Computed values

formula & system & functional & remark & quadrupole coupling C_Q of ⁷¹Ga [MHz] \\
\hline
amorphous In-Ga oxide (In:Ga = 1:1) & Ga atom (bonded to 4 O; 1.75 Å from the defect) at an O vacancy (charge +2; the missing O was bonded to 1 In and 2 Ga; nearest metals Ga at 1.7 Å, Ga at 1.8 Å, In at 2.1 Å, Ga at 2.9 Å and Ga at 3.2 Å) & HSE06 on r²SCAN geometries & such values missed their lab check; a learned potential made the glass; includes a lasting rearrangement of the glass & 17.8 \\
amorphous ternary oxide containing indium and gallium in a mole ratio of 1 to 2 & Ga atom (bonded to 5 O; 2.34 Å from the defect) at interstitial H (charge -1; as a hydroxyl; nearest metals Ga at 2.3 Å, In at 2.5 Å, In at 2.5 Å, In at 2.8 Å and Ga at 3.1 Å) & HSE06 on r²SCAN geometries & such values missed their lab check; a learned potential made the glass; metals trap two of the electrons, and in HSE06 such forms are almost never as stable as charge +1; includes a lasting rearrangement of the glass & 19.1 \\